Simulation summary

(0001) surface of AlN with three quarters of the outermost aluminum atoms bonded to NH2 and the remainder to NH3, band of the wag of NH2 bonded to Al (mixed with the rock of NH2 bonded to Al; the 2nd highest in wavenumber of 4 such; 2 modes per cell), in-plane cell area of 1.0 nm² by rev-vdW-DF2 (remark: the slab has an unscreened polarization field) => intensity-weighted band centre (harmonic) 699 cm⁻¹
hydroxylated α-Al2O3(0001), with 15.3 bridging OH per nm², band of the bend of OH bonded to two Al and Ti (mixed with the bend of OH bonded to two Al; the 3rd highest in wavenumber of 4 such; one mode per cell) at the reacting site after the step O-SiMe3* + TiCl4 → O-TiCl3* + SiMe3Cl (earlier: SiMe3(NMe2) binds at O-H and loses NMe2 as HNMe2), 1.4 nm² cell by r2SCAN+rVV10 (remark: the product may have lower forms) => proportion of the band due to the named motion 54 %
α-cristobalite SiO2(101) surface with 4.9 single silanol groups per nm², band of the Hf-Cl stretch of Cl bonded to Hf (2 modes per cell) at the reacting site after the step O-HfCl3* + MeNH2 → O-HfCl2(NHMe)* + HCl (earlier: HfCl4 binds at O-H and loses Cl as HCl), in-plane cell area of 1.6 nm² by PBEsol (remark: such values missed their lab check in r2SCAN+rVV10; another conformer than in r2SCAN+rVV10; the product may have lower forms; less sure, as it couples to atoms that were held) => intensity-weighted band centre (harmonic) 354 cm⁻¹
clean Ir(111), C atom (bonded to O and Co; one of 2 alike) of intact adsorbed dicobalt hexacarbonyl tert-butylacetylene, adsorbate coverage of 0.63 per nm² by PBEsol ΔSCF on r2SCAN+rVV10 geometries (remark: its lab check passed, but had no case like this; partly dissociated, with a bond stretched by over 18%; at best metastable, as a reacted form is lower) => C 1s binding energy (referenced to the Fermi level, calibrated to one measured line) 285.80 eV
monoclinic ZrO2 (P21/c), Nb on Zr's site next to interstitial F, charge -1, spin 1/2, about C1 symmetry, nucleus: Nb with 7 O at 1.97 to 2.39 Å, part of the defect and with the most spin by PBEsol on HSE06 geometries (remark: transition-metal guests' couplings missed their lab check; much of the isotropic part may be the PAW potential's error; the PAW potential put a test molecule's isotropic part far off; the orbital term is left out, and may be large) => isotropic part of the ⁹³Nb hyperfine tensor -83.7 MHz
a-Ga-Zn-O (cation ratio Ga:Zn = 2:1), O atom (bonded to 1 Ga and 3 Zn; 3.09 Å from the defect) at interstitial H (charge +1; as a hydroxyl; nearest metals Ga at 2.3 Å, Ga at 2.4 Å, Ga at 2.6 Å, Ga at 3.3 Å and Ga at 3.3 Å) by r2SCAN (remark: such values missed their lab check; a learned potential made the glass) => ¹⁷O quadrupole coupling constant (C_Q) -3.68 MHz, quadrupolar asymmetry parameter ηQ 0.25
decomposition of SiCl4* to SiCl3* + Cl* over silicon-terminated TaSi2(10-12) with preadsorbed fluorine (15.7 atoms/nm²), in-plane cell area 1.53 nm² by rev-vdW-DF2 (remark: this method missed its lab check on clean surfaces' barriers; the surface itself rearranges; the layer rearranges into a lower form than its reference; the layer has a lower arrangement that the search missed; the barrier may be far too high, as the path may not begin at the reactant's lowest pose; counts from the reactant's rearranged layer; the top may be too high, as its layer is in a higher form than the reactant's; the search may have missed a lower arrangement of the layer; may include a further rebuilding of the surface) => reaction barrier measured from the adsorbed reactant 2.07 eV
single C atom adsorbed on Ag(100) by RPBE (remark: the same calculation in r2SCAN+rVV10 missed its lab check on barriers; the saddle lies beneath the surface) => adatom migration barrier for hopping in the most favourable direction 0.675 eV
Ge(100)-(2×1):H, one H per surface dimer atom, reaction Ge-H* + TiCl4 → Ge-Cl* + TiHCl3 (ligand's swap with surface hydrogen), A = 1.28 nm² per surface cell by r2SCAN+rVV10 => R(Ge-Cl) in the transition-state geometry, new bond 2.39 Å, R(Ti-H) in the transition-state geometry, new bond 1.74 Å, transition-state interatomic distance of the Ge–H bond broken in the reaction 2.04 Å, transition-state interatomic distance of the Ti–Cl bond broken in the reaction 2.48 Å, minimum possible magnitude of the imaginary frequency at the saddle point 53 cm⁻¹
a-Hf2Si2O5N2, reaction Si-O + H2 → Si-H + H-O of one molecule with one Si-O bond, at one 1.64 Å bond picked for a low transition state, with the attacked Si bonded to 3 O and 1 N, and the leaving O to 1 Si and 2 Hf at angles of 90° and 138° to the bond, with the molecule beside it, before it reacts by r2SCAN+rVV10 (remark: a learned potential made the glass) => interatomic distance from the attacked Si center to the leaving-group O 1.64 Å, Si–H distance (attacked atom to the molecule's attacking atom) 3.01 Å, distance d(H–H) between the molecule's attacking atom and the atom being transferred 0.75 Å, distance between the leaving O and the transferred H 2.35 Å
Y at the Σ13 (431)[-111] symmetric tilt grain boundary in bcc Mo, solute coverage of one atom per 1.01 nm² by RPBE (remark: only its sign in r2SCAN was checked against measurements) => solute-induced change in the work of separation per solute atom in the Rice-Wang model, solute staying where cleavage leaves it (negative = embrittling) -0.95 eV
elementary step CHC(C)NH* → CHC(C)N* + H* at the Co/Si-terminated (110) surface of CoSi2 by r2SCAN+rVV10//rev-vdW-DF2 (remark: not checked against measurements) => energy of reaction with all species adsorbed separately 0.00 eV
a shorted capacitor of polar (Pca21) ZrO2 (001) between N-ended WN(0001) electrodes, 8 cation planes thick, NiAs-type WN strained to fit the film, abrupt single-domain model, polarization counted from cubic fluorite by HSE06 band edges on the r2SCAN+rVV10 line-up (remark: this method missed its lab check; the electrode is strained by up to 6.8%; an electrode reconstructed) => electron barrier height for polarization directed away from the interface 1.58 eV, hole barrier Φh at the interface with positive bound polarization charge 1.91 eV
amorphous HfO2 bearing 6.7 OH groups per square nanometer, surface O atom (bonded to H and Hf, and to Hf of the adsorbate; accepting an H bond from O, donating an H bond to O; 2.3 Å below the adsorbate-free surface's top heavy atom) beside the adsorbed product of the step O-H* + O-Hf(C5H5)(NMe2)2* → (O)2Hf(C5H5)(NMe2)* + HNMe2 (earlier: HfCp(NMe2)3 binds at O-H and loses NMe2 as HNMe2), adsorbate coverage of 0.84 per nm² by HSE06 ΔSCF on r2SCAN+rVV10 geometries (remark: its lab check passed, but had no case like this; one small patch, and a learned potential made the glass; the product may have lower forms) => O 1s binding energy (referenced to the vacuum level of the adsorbate-free surface, calibrated to one measured line) 535.99 eV, O 1s relative binding energy (substrate line set to zero) 1.64 eV
the aqueous cleavage of the Si-O bond of Si(OH)2-O in the ring Si(OH)2O(SiH2O)2 (a cluster model of strained SiO2) by OH⁻ with N(CH3)4⁺, 3 further explicit waters, etchant at 1 mol/L, its parts already together, associative path by ωB97M-V/SMD//B3LYP-D4 (remark: this method missed its lab check) => gas-phase electronic component of the free-energy barrier at 25 °C 9.5 kJ mol⁻¹, continuum solvation term of the activation Gibbs energy ΔG‡ at 25 °C 46.9 kJ mol⁻¹, vibrational zero-point term in the activation Gibbs energy at T = 25 °C -5.8 kJ mol⁻¹, thermal enthalpy component of the free energy barrier at 25 °C -3.6 kJ mol⁻¹, −TΔS contribution to ΔG‡ at 25 °C 8.9 kJ mol⁻¹
reaction 1.362 W(s) + HCHO(g) → 0.02128 W17O47(s) + WC(s) + H2(g) by optB88-vdW//rev-vdW-DF2 (remark: not checked against measurements) => ΔEel for the reaction -2.52 eV, Gibbs free energy change at 200 °C for gaseous reactants and products each at 1 bar -2.36 eV, Gibbs free energy change at 300 °C for gaseous reactants and products each at 1 bar -2.30 eV, Gibbs free energy change at 400 °C for gaseous reactants and products each at 1 bar -2.24 eV